Q: What does r²SCAN give for monoclinic LaNiN3(001) surface (C2/m) (non-spin-polarized)?
A: The surface energy σ is 0.41 J m-2.